Calculated properties

La2Pt4CuSi3 (space group C222), Ru replacing Pt (Ru_Pt) (site 1 of 3), 1 in every 12 substituted | HISS | D(E) averaged from about 0.4 eV below to about 0.4 eV above EF 0.333 states/eV per atom
Ti3Mo2C5 (space group C2/m) | optB88-vdW (remark: doubtful: it includes the strain energy of another functional's geometry) | ΔEf -0.65 eV/atom
La4CoSb2 (space group Cmmm) | BEEF-vdW | mean atomic volume 30.3 Å³/atom
In5GaP6(100) surface (space group C2), thickness t = 6.2 Å | DFT-PBEsol | surface energy per unit area 0.76 J m-2